low-density a-InGaZnO4 model with ρ = 4.75 g·cm⁻³, O atom (bonded to 2 Ga and 1 Zn at 1.83 to 1.90 Å), sample 8, generated by quenching, no defect introduced
functional: LAK on r2SCAN geometries
remark: such values missed their lab check; a learned potential made the glass; the sign means little, as η is near 1
oxygen-17 quadrupolar coupling C_Q: -4.94 MHz